According to r2SCAN, an O atom (bonded to 1 In, 1 Ga and 1 Zn; 2.52 Å from the defect) at interstitial H (charge -1; as H on metal; nearest metals In at 1.8 Å, Zn at 2.0 Å, Zn at 2.5 Å, Ga at 3.2 Å and Zn at 3.2 Å) in InGaZnO4 (amorphous, quench rate = 270 K/ps) (remark: such values missed their lab check; a learned potential made the glass; usually not the lowest form at this charge; includes a lasting rearrangement of the glass) has a quadrupole coupling C_Q of ¹⁷O of 6.19 MHz and a field-gradient asymmetry η of 0.14.